Simulation summary

Task: estimate the RPBE ΔSCF on r2SCAN+rVV10 geometries result for a Cl atom (bonded to Al; one of 2 alike) of intact adsorbed AlCl3 on Ru(0001) surface with a 1/4 ML p(2×2) oxygen adlayer in hcp hollow sites (θ = 0.99 nm⁻²) (remark: not checked against measurements).
Answer: core-level Cl 2p3/2 binding-energy shift (relative to Cl bonded to Al in gaseous AlCl3, after adding the adsorbate-free surface's work function) -2.56 eV

Task: estimate the HSE06 ΔSCF on r2SCAN+rVV10 geometries result for a Cl atom (bonded to Zr, and to Hf of the surface; one of 2 alike) of intact adsorbed ZrCl4 on bare (-111) surface of monoclinic HfO2 (θ = 0.76 nm⁻²) (remark: not checked against measurements; partly dissociated, with a bond stretched by over 18%).
Answer: core-level Cl 2p3/2 binding-energy shift (relative to Cl bonded to Zr in gaseous ZrCl4) -2.23 eV

Q: What does RPBE ΔSCF on r2SCAN+rVV10 geometries give for a Cl atom (in Cl2In; bonded to In) of reacted InCl3 (split into Cl2In (on Co and Si) and Cl (on Co and Si)) on pristine CoSi2(111) terminated by a complete Si–Co–Si triple layer (θ = 0.91 nm⁻²) (remark: not checked against measurements; other products may be lower; a charge-transfer final state, so the main line may lie higher)?
A: The core-level Cl 2p3/2 binding-energy shift (relative to Cl bonded to In in gaseous InCl3, after adding the adsorbate-free surface's work function) is -2.39 eV.

Q: What does RPBE ΔSCF on r2SCAN+rVV10 geometries give for a Cl atom (bonded to 3 Mo of the surface) of reacted MoOCl4 (split into Cl3MoO (on Mo and O) and Cl (on Mo)) on Mo(110) slab with a p(2×1) array of O adatoms in threefold-coordinated hollows (½ monolayer) (θ = 0.89 nm⁻²) (remark: not checked against measurements; other products may be lower)?
A: The core-level Cl 2p3/2 binding-energy shift (relative to Cl bonded to Mo in gaseous MoOCl4, after adding the adsorbate-free surface's work function) is -1.84 eV.

Q: What does HSE06 ΔSCF on r2SCAN+rVV10 geometries give for a Cl atom (in Cl2Si; bonded to Si; one of 2 alike) of the adsorbed product of the step N-SiCl3* + H → N-SiCl2* + HCl (earlier: SiCl4 binds at N-H and loses Cl as HCl) on β-Si3N4(0001) (6.0 NH2/nm², 6.0 NH/nm²) (θ = 0.67 nm⁻²) (remark: not checked against measurements; the product may have lower forms)?
A: The core-level Cl 2p3/2 binding-energy shift (relative to Cl bonded to Si in gaseous SiCl4) is -2.68 eV.

Task: estimate the r2SCAN ΔSCF on r2SCAN+rVV10 geometries result for a Cl atom (in Cl4Mo; bonded to Mo, and to 2 Ni of the surface) of reacted MoCl5 (split into Cl4Mo (on Ni and Si) and Cl (on Si)) on pristine NiSi(010) in the Pnma setting with b as the smallest lattice parameter (θ = 0.89 nm⁻²) (remark: not checked against measurements; the thin slab distorts; the surface is metastable, as it has a lower form; other products may be lower).
Answer: core-level Cl 2p3/2 binding-energy shift (relative to Cl bonded to H in gaseous HCl, after adding the adsorbate-free surface's work function) -4.24 eV, initial-state part of the Cl 2p3/2 shift (relative to Cl bonded to H in gaseous HCl, after adding the adsorbate-free surface's work function) -0.06 eV and final-state (screening) part of the Cl 2p3/2 shift (relative to Cl bonded to H in gaseous HCl, after adding the adsorbate-free surface's work function) -4.18 eV

Q: What does PBEsol ΔSCF on r2SCAN+rVV10 geometries give for a Cl atom (bonded to Ti, and to Al of the surface; Cl-Ti 2.37 Å, Cl-surface Al 2.51 Å) of intact adsorbed TiCl4 on am-Al2O3 with a surface F concentration of 7.2 at./nm² (θ = 0.90 nm⁻²) (remark: not checked against measurements; one small patch, and a learned potential made the glass; the surface is metastable, as it has a lower form; partly dissociated, with a bond stretched by over 18%; a bond of the surface opens)?
A: The core-level Cl 2p3/2 binding-energy shift (relative to Cl bonded to Ti in gaseous TiCl4) is -0.96 eV.

Q: What does HSE06 ΔSCF on r2SCAN+rVV10 geometries give for a Cl atom (in Cl2HMoO2; bonded to Mo; one of 2 alike) of reacted MoO2Cl2 (turned into Cl2HMoO2 (with H from the slab, on Si)) on H-capped Si(110) with H bonded 1:1 to the top-layer Si atoms (θ = 0.80 nm⁻²) (remark: not checked against measurements; other products may be lower; less sure, as electrons probably drifted into a level that the hole pulls down; a charge-transfer final state, so the main line may lie higher)?
A: The core-level Cl 2p3/2 binding-energy shift (relative to Cl bonded to Mo in gaseous MoO2Cl2) is -3.22 eV.